DFT results

Compound  Symmetry  Case  Method  Remark  Result
rutile germania  -  +4.5% shear deformation between [001] and [110]  MS1  -  E(ε) − E(0) 6.543 meV/atom; tangential stress 5.500 GPa
sodium indate  R-3m  -  PBEsol+U  -  atomic volume 12.6 Å³ per atom
Al1 B2 N3  Cmc2$_1$  at a pressure of 4 GPa  DFT (PBEsol)  -  lowest optical-branch frequency at the BZ center (negative for an imaginary mode) 205.8 1/cm; direction-averaged lattice contribution to the thermal conductivity at 300 K 125.7 W/m·K; direction-averaged lattice contribution to the thermal conductivity at 300 K with every element isotopically pure 131.7 W/m·K
Cd1 Mg1 Te4 Zn2  R3m  -  optB88-vdW  doubtful: it includes the strain energy of another functional's geometry  E$_{form}$ -0.54 eV/atom